cobalt(II) selenide (CoSe) (No. 194), uniaxial strain ∥ [0001]: +0.5% by PBE+rVV10L (remark: doubtful) -> ⟨vF⟩ 3.164 10⁵ m/s
CoFe (Pm-3m), at 6 GPa by r2SCAN meta-GGA (remark: doubtful) -> ⟨vF⟩ 5.899 10⁵ m/s